Computed values

K$_{3}$TaSe$_{6}$ (P$\bar{4}$2m) was studied in r2SCAN, where its ρ equals 3.93 g/cm3, its energy above the lowest-energy combination of other phases equals 42 meV per atom and its cohesive energy equals 3.58 eV atom⁻¹.
Within r2SCAN, Na$_{3}$Bi$_{2}$O$_{2}$F$_{5}$ (I4/mmm) is found to have a ρ of 5.93 g/cm3, an energy above the lowest-energy combination of other phases of 59 meV per atom and a cohesive energy of 3.88 eV atom⁻¹.
Within r2SCAN+rVV10, YSc$_{6}$NI$_{12}$ (R$\bar{3}$) is found to have a ρ of 5.00 g/cm3 and a cohesive energy of 4.00 eV atom⁻¹.
Gd$_{4}$Th$_{3}$O$_{12}$ (P$\bar{1}$) was studied in r2SCAN, where its ρ equals 8.54 g/cm3, its energy above the lowest-energy combination of other phases equals 55 meV per atom and its cohesive energy equals 7.47 eV atom⁻¹.
VRh$_{6}$GaH$_{2}$ (Fm$\bar{3}$m) was studied in r2SCAN, where its ρ equals 10.80 g/cm3, its cohesive energy equals 4.78 eV atom⁻¹ and its electronic density of states at the Fermi level N(E$_{F}$) equals 0.42 per eV per atom.
SbNS$_{2}$F$_{6}$ (C2/m) was studied in r2SCAN+D4, where its ρ equals 2.98 g/cm3 and its energy above the lowest-energy combination of other phases equals 78 meV per atom.
Within r2SCAN, NiMn2Cr2Se6 (C2/m) is found to have a ρ of 5.69 g/cm3, an energy above the lowest-energy combination of other phases of 48 meV per atom and a cohesive energy of 3.78 eV atom⁻¹.
RbCu$_{2}$I$_{3}$ (Cmcm) was studied in r2SCAN, where its ρ equals 4.73 g/cm3, its energy above the lowest-energy combination of other phases equals 6 meV per atom and its cohesive energy equals 2.76 eV atom⁻¹.
Within r2SCAN+U+rVV10, NaVF$_{3}$ (R$\bar{3}$c) is found to have a ρ of 3.52 g/cm3 and an energy above the lowest-energy combination of other phases of 23 meV per atom.
CuTh2Te6 (Pm) was studied in r2SCAN+rVV10, where its ρ equals 7.65 g/cm3, its energy above the lowest-energy combination of other phases equals 17 meV per atom, its cohesive energy equals 4.56 eV atom⁻¹ and its electronic density of states at the Fermi level N(E$_{F}$) equals 0.10 per eV per atom.
Within PBE, EuPdH3 (Pm-3m) is found to have a ρ of 7.87 g/cm3, an energy above the lowest-energy combination of other phases of -123 meV per atom, a cohesive energy of 3.02 eV atom⁻¹ and an electronic density of states at the Fermi level N(E$_{F}$) of 0.50 per eV per atom.
NaPd$_{4}$P$_{2}$ (Cmmm) was studied in PBEsol, where its ρ equals 7.87 g/cm3 and its electronic density of states at the Fermi level N(E$_{F}$) equals 0.37 per eV per atom.